Q: What does PET-OMat-S (machine-learned potential) give for AgScLa₂ in I4/mmm, No. 139?
A: The isotropic shear modulus μ (Hill approximation) is 20.28 GPa, the Young's modulus (Voigt–Reuss–Hill average) is 51.98 GPa, the C11 is 63.22 GPa, the C12 is 30.10 GPa, the C13 is 30.31 GPa and the C33 is 50.93 GPa.

Q: What does PET-OMat-S (machine-learned potential) give for InHgPTe in R3m, No. 160?
A: The isotropic shear modulus μ (Hill approximation) is 17.17 GPa, the Young's modulus (Voigt–Reuss–Hill average) is 45.31 GPa, the C11 is 67.97 GPa, the C12 is 24.98 GPa, the C13 is 26.92 GPa and the C33 is 85.92 GPa.

Q: What does PET-OMat-S (machine-learned potential) give for ZnCoFe in P6₃/mmc, No. 194?
A: The isotropic shear modulus μ (Hill approximation) is 39.10 GPa, the Young's modulus (Voigt–Reuss–Hill average) is 108.2 GPa, the C11 is 255.0 GPa, the C12 is 156.5 GPa, the C13 is 60.79 GPa and the C33 is 330.2 GPa.

Task: estimate the Stillinger-Weber (force field) result for Zn₅CdS₅Se in P3m1, No. 156.
Answer: isotropic shear modulus μ (Hill approximation) 31.66 GPa, Young's modulus (Voigt–Reuss–Hill average) 84.03 GPa, C11 124.6 GPa, C12 57.72 GPa, C13 57.58 GPa and C33 134.6 GPa

Task: estimate the MACE-MPA-0 (machine-learned potential) result for Fe7Ga3 in C2/m.
Answer: isotropic shear modulus μ (Hill approximation) 42.38 GPa, Young's modulus (Voigt–Reuss–Hill average) 115.6 GPa, Poisson's ratio (Voigt–Reuss–Hill average) 0.364, polycrystalline P-wave velocity 4.970 km/s, transverse elastic wave velocity in the polycrystal 2.296 km/s and Debye characteristic temperature from elastic data 332.7 K

Q: What does MACE-MPA-0 (machine-learned potential) give for YBa₂SrTe₄ in P2/m, No. 10 (at the lattice parameters of SrCa₂YTe₄)?
A: The isotropic shear modulus μ (Hill approximation) is 29.13 GPa, the Young's modulus (Voigt–Reuss–Hill average) is 76.52 GPa, the Poisson's ratio (Voigt–Reuss–Hill average) is 0.314, the polycrystalline P-wave velocity is 4.190 km/s, the transverse elastic wave velocity in the polycrystal is 2.184 km/s and the Debye characteristic temperature from elastic data is 227.6 K.

Q: What does PET-OMat-S (machine-learned potential) give for InCuNi₂ in P4/mmm, No. 123?
A: The isotropic shear modulus μ (Hill approximation) is 62.18 GPa, the Young's modulus (Voigt–Reuss–Hill average) is 162.7 GPa, the C11 is 206.9 GPa, the C12 is 97.42 GPa, the C13 is 119.8 GPa and the C33 is 186.7 GPa.

Task: estimate the PBEsol result for Al₂Na₂SeS₃ in C2, No. 5.
Answer: isotropic shear modulus μ (Hill approximation) 10.55 GPa, Young's modulus (Voigt–Reuss–Hill average) 28.71 GPa, Poisson's ratio (Voigt–Reuss–Hill average) 0.360, polycrystalline P-wave velocity 4.415 km/s and transverse elastic wave velocity in the polycrystal 2.064 km/s

Q: What does SevenNet-l3i5 (machine-learned potential) give for InAl4P4Sb in Imm2 (on the lattice of InAl4P4As)?
A: The isotropic shear modulus μ (Hill approximation) is 31.32 GPa, the Young's modulus (Voigt–Reuss–Hill average) is 83.17 GPa, the Poisson's ratio (Voigt–Reuss–Hill average) is 0.328, the polycrystalline P-wave velocity is 5.931 km/s, the transverse elastic wave velocity in the polycrystal is 3.001 km/s and the Debye characteristic temperature from elastic data is 355.5 K.

Task: estimate the PET-MAD-S 1.6+D3(BJ) (machine-learned potential) result for RuN₃O₃Br in P6₃mc, No. 186.
Answer: isotropic shear modulus μ (Hill approximation) 7.26 GPa, Young's modulus (Voigt–Reuss–Hill average) 17.80 GPa, C11 22.37 GPa, C12 6.42 GPa, C13 2.36 GPa and C33 30.90 GPa

Task: estimate the PBEsol result for Sn₃P₄ in P-43m, No. 215.
Answer: isotropic shear modulus μ (Hill approximation) 29.31 GPa, Young's modulus (Voigt–Reuss–Hill average) 71.74 GPa, C11 69.54 GPa, C12 30.21 GPa and C44 38.30 GPa

Q: What does PET-OMat-S (machine-learned potential) give for InMnRh₂ in P4/mmm, No. 123?
A: The isotropic shear modulus μ (Hill approximation) is 68.08 GPa, the Young's modulus (Voigt–Reuss–Hill average) is 177.8 GPa, the C11 is 210.6 GPa, the C12 is 131.7 GPa, the C13 is 117.1 GPa and the C33 is 220.5 GPa.